Crystal, Space group, System, Theory, Average DOS within approximately ±0.2 eV of the Fermi level [states/eV per atom]
CaY₃Zr₂N₆, C2/m, "(100) facet, 14.2 Å film", DFT-HSE06, 0.103